{"formula": "chalcopyrite lithium aluminum telluride", "xc": "HSE06", "calculated minimum direct energy gap [eV]": 3.13, "calculated energy gap including spin-orbit interaction [eV]": 2.89}